Calculations on hexagonal ordered Ga0.5Al0.5S (#187) with HSE06+D3 (remark: without LO-TO splitting) yield a highest-frequency Γ mode without LO–TO splitting of 506 cm⁻¹.

Calculations on FrLiHgS2 (I-4m2) (+0.75% shear strain between [110] and [001]) with PBEsol (remark: without LO-TO splitting) yield a highest-frequency Γ mode without LO–TO splitting of 301 cm⁻¹.